MgV4S8 (F-43m), (001) surface, 9.7 Å film by DFT-PBEsol -> work function Φ 5.47 eV
RuZn₂Si, (101̄0)-cut slab, approximately 10 Å thick, indexed in the ordered unit cell, with Fe on the outermost Ru sites by BEEF-vdW -> work function Φ 4.34 eV
CrB-type scandium monosilicide (Cmcm, orthorhombic), (100) surface plane, d_slab = 9.9 Å by DFT-HSE06 -> work function Φ 4.01 eV
AuPb3 (I-42m), (101) surface, 8.0 Å film by DFT-PBEsol -> work function Φ 3.79 eV
NdTe3 (Cmcm), sheet, 1 layer by LDA+U+SOC -> work function Φ 5.23 eV
hexagonal PdNiSn (P6̄2m, hexagonal), (101̄0) surface plane, d_slab = 12.2 Å by SG4 -> work function Φ 4.57 eV
monoclinic Li₂NiO₃ (C2/m, monoclinic), (010) surface plane, d_slab = 8.4 Å by EV93 (remark: doubtful: the run may have ended in a false, metastable or unconverged electronic or spin state) -> work function Φ 4.90 eV
rhombohedral Y₂Hf₂Ir₃ (R3̄m, rhombohedral), (101̄1) surface plane, d_slab = 11.7 Å by DFT-HSE06 -> work function Φ 3.10 eV
tetragonal Ta₂Ni₃ (P4/nmm, tetragonal), (100) surface plane, d_slab = 4.7 Å by DFT-PBEsol -> work function Φ 4.33 eV
hexagonal SrAuAg (P6̄m2, hexagonal), (112̄0) surface plane, d_slab = 4.7 Å by DFT-r2SCAN -> work function Φ 3.85 eV
orthorhombic CoNiSi (Pnma, orthorhombic), (110) surface plane, d_slab = 4.4 Å by vdW-DF-cx -> work function Φ 4.74 eV
tetragonal Y₅Pd₄Ga (P4/mmm, tetragonal), (110) surface plane, d_slab = 4.9 Å by DFT-PBEsol -> work function Φ 3.09 eV